Q: What does ωB97M-V with measured sublimation enthalpies give for the reaction Mo(N(CH3)2)4(g) + 2 N2H4(g) → Mo(s) + 8 HCN(g) + 12 H2(g) (remark: this method missed its lab check)?
A: The reaction enthalpy at 298 K is 8.60 eV.

Task: estimate the ωB97M-V with measured sublimation enthalpies result for the reaction Ru(dmpd)2(g) + 4 chd(g) → Ru(s) + 4 cyclo[CH2CH2CH2CH2CHCH](g) + 7/3 C6H6(g) (chd: 1,3-cyclohexadiene, dmpd: 2,4-dimethylpentadienyl) (remark: this method missed its lab check).
Answer: reaction enthalpy at 298 K -4.82 eV

Task: estimate the CCSD(T) with measured sublimation enthalpies result for the reaction Rh(acac)(cod)(g) + 53/2 N2O(g) → Rh(s) + 13 CO2(g) + 7 H2(g) + 53/2 N2(g) + 5/2 H2O(g) (acac: acetylacetonate, cod: 1,5-cyclooctadiene).
Answer: reaction enthalpy at 298 K -79.88 eV